{"compound": "bare Ir(111)", "system": "ordered monolayer of the alcohol C10H5F17O (R-OH → RO* + ½ H2, R = 1H,1H,2H,2H-perfluorodecyl), 3.14 molecules per nm², 2 per cell", "method": "optB88-vdW on rev-vdW-DF2 geometries", "remark": "not checked against measurements; noisy by about 0.05 eV", "work function of the uncoated surface [eV]": 5.78}
{"compound": "bare Al(111) surface", "system": "ordered monolayer of the alkyne C12H5F17 (R-C≡CH → RCC* + ½ H2, R = 1H,1H,2H,2H-perfluorodecyl), molecules packed at 2.9 per nm², 1 to a cell", "method": "r²SCAN+rVV10 on rev-vdW-DF2 geometries", "remark": "not checked against measurements", "work function of the uncoated surface [eV]": 4.13}
{"compound": "bare Re(0001) surface", "system": "ordered monolayer of the thiol C10H5F17S (R-SH → RS* + ½ H2, R = 1H,1H,2H,2H-perfluorodecyl), molecules packed at 3.05 per nm², 1 to a cell", "method": "optB88-vdW on rev-vdW-DF2 geometries", "remark": "not checked against measurements; noisy by about 0.05 eV", "work function of the uncoated surface [eV]": 5.25}
{"compound": "bare θ-TaN(0001), Ta termination", "system": "ordered monolayer of the phosphonic acid C4H11O3P (R-PO(OH)2 → RPO3H* + ½ H2, R = butyl), molecules packed at 4.48 per nm², 1 to a cell", "method": "optB88-vdW on rev-vdW-DF2 geometries", "remark": "not checked against measurements; noisy by about 0.05 eV", "work function of the uncoated surface [eV]": 5.27}